First-principles data

crystal & symmetry & theory & TD [K] \\
\hline
PdIn & Pm-3m, cubic & B3LYP & 186 \\